First-principles data

crystal, case, functional, remark, initial-state Zn 1s core-level binding energy shift relative to the Zn average in the defect-free film [eV], initial-state Zn 1s core-level shift (CLS) from the same atom's binding energy in the pristine structure [eV]
low-density amorphous structure of InGaZnO₄ at 4.75 grams per cubic centimetre, "Zn atom (bonded to 4 O; 3.12 Å from the defect) at an O vacancy (charge +2; the missing O was bonded to 1 In and 3 Zn; nearest metals In at 2.0 Å, Zn at 2.0 Å, Zn at 2.3 Å, Zn at 3.1 Å and Zn at 3.2 Å)", r2SCAN, "not checked against measurements; a learned potential made the glass; without the cell's charged background, about 0.2 eV higher per unit of positive charge; with the core hole its sign may differ", -0.19, -0.17